Computed values

| Compound | Symmetry | Case | Theory | Remark | Result | measured |
|---|---|---|---|---|---|---|
| SnGe2Te2Se | P1 | - | DFT (PBEsol) | doubtful: the gap is so narrow that the bands may be inverted | hole mass (harmonic mean over directions) 0.084 m_e | - |
| Ga2AlP2As | P3m1 | - | DFT (PBE) | - | hole mass (harmonic mean over directions) 0.183 m_e; shear modulus (Hill average) 46.33 GPa; Young's modulus (Hill average) 114.7 GPa; elastic constant C11 143.2 GPa; elastic constant C12 42.68 GPa | - |
| GaAl4Sb5 | R3m | - | DFT (LDA) | - | hole mass (harmonic mean over directions) 0.102 m_e | - |
| Cd2PI | P3m1 | - | revTPSS | doubtful: the gap is so narrow that the bands may be inverted | hole mass (harmonic mean over directions) 0.142 m_e | - |
| CdI2-type PtO2 | - | 2D slab, layer count 4 | rev-vdW-DF2 | - | hole mass (harmonic mean over directions) 1.911 m_e | - |
| ZrSnSe4 | I-4 | - | DFT (PBEsol) | doubtful | hole mass (harmonic mean over directions) 0.641 m_e | - |
| Al4In2P3As3 | Cm | - | DFT (PBEsol) | - | hole mass (harmonic mean over directions) 0.227 m_e | - |
| MnBi2Te4 | R-3m | - | PBE+D3(BJ) | doubtful: the gap is so narrow that the bands may be inverted | hole mass (harmonic mean over directions) 0.076 m_e | - |
| BiSbTe3 | P2/m | - | r²SCAN+D3(BJ) | - | hole mass (harmonic mean over directions) 0.130 m_e | BiSbTe3 (R-3m): hole mass = 0.14 m_e (single crystal, cyclotron mass, p-type metallic sample, Shubnikov-de Haas oscillations) |
| In2GaAlO6 | R3 | - | DFT (PBEsol) | - | hole mass (harmonic mean over directions) 1.886 m_e; energy of mixing from In3AlO6 and Ga3AlO6 in the R3 structure 4.837 meV/atom | - |
| MgCN2 | C2/m | - | DFT (PBEsol) | - | hole mass (harmonic mean over directions) 1.171 m_e | - |
| Sn2SiGeO8 | Pmmm | - | DFT (PBEsol) | - | hole mass (harmonic mean over directions) 1.667 m_e; shear modulus (Hill average) 105.2 GPa; Young's modulus (Hill average) 271.6 GPa; highest zone-centre vibration of the computed cell 859.6 cm⁻¹; Poisson's ratio (Hill average) 0.291; longitudinal speed of sound in a polycrystal 7.622 km/s | - |
| In3GaAl2As6 | Pm | - | revPBE+D3(BJ) | - | hole mass (harmonic mean over directions) 0.076 m_e | - |
| SnMgO2 | Aem2 | - | rev-vdW-DF2 | doubtful | hole mass (harmonic mean over directions) 1.493 m_e | - |
| Sc2O3 | Pbcn | - | DFT (PBEsol) | doubtful | hole mass (harmonic mean over directions) 1.348 m_e | - |
| SnBiSbTe4 | R3m | - | r²SCAN+rVV10 | - | hole mass (harmonic mean over directions) 0.133 m_e | - |